Simulation summary

(In, Sb) co-doped rutile TiO$_2$ with 1 In and 1 Sb on Ti sites in 16 formula units, lowest-energy config. found, stress σ = 0, s.g. P1; r²SCAN+rVV10 (remark: not checked against measurements; the rutile cell can't hold a distortion that may lower it); effective coordination number of Sb 6; largest displacement of Sb from its ideal site 0.06 Å; mean bond length of In 2.106 Å; shortest bond of In 2.098 Å; effective coordination number of In 6; largest displacement of In from its ideal site 0.03 Å